CuPbF6 (space group P-1, triclinic) (+0.75% shear strain between [001] and [100]) was studied in MACE-MPA-0+D3(BJ) (machine-learned potential), where its elastic strain energy equals 0.111 meV per atom and its shear stress equals 0.323 GPa.
Within MEAM (force field), MoPt2-type VNi2 (-2% uniaxial strain along [100]) (remark: doubtful: it relaxed to a cell whose proportions differ from the given one's by over 8%) is found to have an elastic strain energy of 2.931 meV per atom and a σ (uniaxial, tension positive) of -3.971 GPa.